DFT results

According to PBEsol ΔSCF on r2SCAN+rVV10 geometries, a surface O atom (bonded to 4 Hf; 2.8 Å below the adsorbate-free surface's top heavy atom) beside intact adsorbed CHF3 on HfO₂(001) (monoclinic, clean surface) (coverage 0.95 per nm²) (remark: its lab check passed, but had no case like this; the surface is metastable, as it has a lower form; a bond of the surface opens) has an O 1s core ionization energy (relative to the vacuum level of the surface with no adsorbate, calibrated using one experimental peak) of 536.19 eV and a ΔBE(O 1s) vs. the substrate peak of 0.01 eV. At the PBEsol ΔSCF on r2SCAN+rVV10 geometries level, an O atom (in C3H7O2V; bonded to C and V; accepting an H bond from O) of the adsorbed product of the step O-VO(OiPr)2* + H → O-VO(OiPr)* + iPrOH (earlier: VO(OiPr)3 binds at O-H and loses OiPr as iPrOH) on α-cristobalite SiO₂(101) with 4.9 Q³ silanols/nm² (coverage 0.61 per nm²) (remark: its lab check passed, but had no case like this; the product may have lower forms) shows an O 1s core ionization energy (relative to the vacuum level of the surface with no adsorbate, calibrated using one experimental peak) of 536.61 eV and a ΔBE(O 1s) vs. the substrate peak of -1.33 eV. At the PBEsol ΔSCF on r2SCAN+rVV10 geometries level, an O atom (bonded to C and Ti, and to Al of the surface; O-C 1.45 Å, O-Ti 1.95 Å, O-surface Al 1.84 Å) of intact adsorbed Ti(OiPr)4 on amorphous Al₂O₃ with a surface OH density of 7.2 nm⁻² (coverage 0.45 per nm²) (remark: its lab check passed, but had no case like this; one small patch, and a learned potential made the glass; the surface is metastable, as it has a lower form; a bond of the surface opens) shows an O 1s core ionization energy (relative to the vacuum level of the surface with no adsorbate, calibrated using one experimental peak) of 537.45 eV and a ΔBE(O 1s) vs. the substrate peak of 1.41 eV.